TiN(001)–amorphous ZrO₂–TiN(001) junction with O added at an areal density of 5.2 nm⁻², Zr atom (bonded to 5 O at 1.94 to 2.32 Å; 3.4 Å into the amorphous ZrO2 from the electrode's outer plane) in a stack by PBEsol ΔSCF on r2SCAN geometries (remark: atoms' shifts narrowly missed their lab check; one small model of the interface; a final state screened by an electron from the metal, up to 1 eV under the poorly screened one; the oxide's binding energies are probably too high) → Zr 3d binding energy relative to gas-phase ZrF₄ (solid referenced to the Fermi level, gas to the vacuum level) -9.15 eV